DFT results

When AgCs2F6Y in No. 225 is calculated with HSE06 hybrid DFT, the electronic part of the relative permittivity (ε_el) is 2.26, the lowest zone-center optical phonon frequency is 20 1/cm and the frequency of the highest optical mode at the Γ point (LO–TO splitting included) is 483 1/cm.

When Cl6Ra2Sr in No. 189 is calculated with r2SCAN+rVV10, the E_form is -3.0 eV/atom.

When delafossite CoCuO2 in No. 166 (temperature: 300) is calculated with Boltzmann equation in PET-MAD, on a structure that the potential relaxed and DFT didn't, the fractional contribution of the wave-like channel to κ_ph at room temperature from the BTE using a machine-learning potential (MLP) is 0.0 %, the fraction of the scattering of heat-carrying phonons arising from four-phonon (4ph) processes at room temperature in a Boltzmann transport calculation with a machine learning interatomic potential (MLIP) is 11 % and the cutoff MFP giving half of the total lattice thermal conductivity at room temperature by the BTE with a machine-learned force field is 146.6 nm.

We ran r2SCAN meta-GGA on Li4CoAl3O8 in R-3m and found that its ε(0) is 11.

We ran r2SCAN meta-GGA on F2S3SiSr2 in No. 62 and found that its magnetic moment per atom is 0.0 μB per atom.

We ran r2SCAN meta-GGA on Al2Li4MgTi in No. 166 and found that its density is 1.96 g/cm3, its formation energy with respect to competing phases is 186 meV atom⁻¹, its cohesive energy is 2.49 eV/atom and its density of states at the Fermi energy is 0.38 per eV per atom.

We ran r2SCAN meta-GGA on BiPbScTh in No. 160 and found that its magnetic moment per atom is 0.0 μB per atom.

When AuCs2Sn2 in No. 63 is calculated with r2SCAN, for the best-conducting or the mean polarisation, the energy of the lowest-lying plasmon mode for the most conducting or the mean polarization is 6.98 eV.

We ran r2SCAN meta-GGA on O6PdV2 in No. 2 and found that its density is 4.90 g/cm3, its formation energy with respect to competing phases is 16 meV atom⁻¹ and its cohesive energy is 5.43 eV/atom.

When O4SbV in No. 9 is calculated with r2SCAN+rVV10, the cell volume per atom is 14 Å³/atom.

When H2Mg3O4 in No. 164 is calculated with HSE06 hybrid DFT, the calculated minimum vertical gap between the valence and conduction bands is 6.00 eV.

When HgBi in P4/mmm (no spin) is calculated with r2SCAN+rVV10, the density is 12.46 g/cm3, the cohesive energy is 1.48 eV/atom and the density of states at the Fermi energy is 0.507 per eV per atom.

We ran r2SCAN with independent particles and r2SCAN's gap, at long wavelengths on Cs2TlBiH2 in Imm2 (gap: own, wavelength: 589, thickness: 500) and found that its long-wavelength refractive index (IPA) is 2.85 and its static birefringence Δn (IPA) is 1.060.

We ran r2SCAN, from the Fermi surface on MgHfH4 in R-3m and found that its average plasma frequency ω_p is 4.47 eV.

We ran r2SCAN+rVV10 on In9Mo2S4 in No. 164 and found that its magnetic moment per atom is 0.0 μB per atom.

When CsCl-type MgRh is calculated with r2SCAN meta-GGA, the electrical resistivity due to phonon scattering at room temperature in the direction of highest conductivity, calculated with r²SCAN is 4.39 μΩ·cm, the maximum-to-minimum directional resistivity ratio from the r²SCAN functional is 1, the phonon-limited resistivity at 77 K from the Ziman formula (r2SCAN) is 0.77 μΩ·cm, the phonon-limited (1/ρ)(dρ/dT) at room temperature from r2SCAN is 0.357 % per K, the electron transport lifetime τ_tr at room temperature (Drude model, r2SCAN) is 21.5 fs and the Drude plasma frequency calculated with r2SCAN is 7.21 eV.

We ran r2SCAN meta-GGA on F6SiSr in No. 166 and found that its calculated minimum vertical gap between the valence and conduction bands is 8.69 eV.

When Al2Ga in No. 139 is calculated with r2SCAN meta-GGA, the density is 4.08 g/cm3 and the density of states at the Fermi energy is 0.368 per eV per atom.

We ran HSE06 hybrid DFT on AlGeSbTe in P3m1 and found that its calculated minimum vertical gap between the valence and conduction bands is 1.38 eV.

When As4BaCu4Ra in No. 129 is calculated with r2SCAN meta-GGA, the density is 7.13 g/cm3, the formation energy with respect to competing phases is 4 meV atom⁻¹, the cohesive energy is 3.64 eV/atom and the density of states at the Fermi energy is 0.50 per eV per atom.

When MoAlSi in P4/nmm is calculated with r2SCAN meta-GGA, the cell volume per atom is 14 Å³/atom.

We ran HSE06 hybrid DFT on O12Pb4Ti3Zr in No. 107 and found that its E_form is -2.4 eV/atom.

When Ca2Pt in No. 225 is calculated with PBEsol with the coupling to phonons, the electronic heat capacity coefficient γ_el is 1.77 mJ/(mol K²).

We ran anisotropic Eliashberg theory in PBEsol on CNNbTi in No. 123 and found that its superconducting transition temperature from anisotropic Eliashberg theory is 11.1 K.